Simulation summary

We ran PBEsol+DMFT at 600 K with a fixed double counting, paramagnetic on Nb4Fe4BeAl15 (space group P-4m2) (double counting: fixed, bands: pbesol, kelvin: 600) and found that its E$_{g}$ (DMFT, paramagnetic) is 0.0 eV, its maximum persistent local moment μ$_{loc}$ (one Cartesian component, paramagnetic DMFT) is 1.68 Bohr magnetons and its largest single-axis instantaneous local moment from dynamical mean-field theory is 2.20 Bohr magnetons.